## ordered CdBiO2Br0.5Cl0.5 (Pm)
PBE+D3(BJ) results
crystal density: 6.930 g cm⁻³
average nearest-neighbor distance ⟨d_NN⟩: 2.275 Å
lattice parameter along the a axis: 6.258 Å
lattice constant b: 4.200 Å
lattice parameter c: 7.618 Å
conventional unit-cell parameter β: 100.3 °